NiYSiN (space group P4/nmm) by PBEsol -> average DOS within approximately ±0.2 eV of the Fermi level 0.361 states/eV per atom, shear modulus (VRH average) 81.59 GPa, Hill-averaged Young's modulus 210.0 GPa, C11 215.2 GPa, C12 126.0 GPa, C13 121.3 GPa
AlIn2Sc2N5 (space group R3m) by r2SCAN -> calculated smallest valence-to-conduction band gap at the same k-point 2.699 eV
ZnMgGeSiP4 (space group I-4) by r2SCAN -> mean atomic volume 20 Å^3/atom
RbKTe (space group F-43m) by PBEsol -> shear modulus (VRH average) 6.09 GPa, Hill-averaged Young's modulus 15.87 GPa, C11 22.36 GPa, C12 8.88 GPa, C44 5.70 GPa
Au7Pd (space group Fm-3m) by SG4 -> average DOS within approximately ±0.2 eV of the Fermi level 0.318 states/eV per atom
CaBiO2I (space group I4mm), on the lattice of PbBiO2I by HSE06 -> mean nearest-neighbour (NN) spacing 2.514 Å, average of the 4 shortest interatomic distances from the Ca site 2.327 Å
SnHgCl6 (space group R-3) by PBEsol -> lowest zone-center optical phonon frequency (negative if imaginary) 42.17 1/cm
ZnKSb (space group P4/nmm) by PBEsol -> formation enthalpy -0.3 eV per atom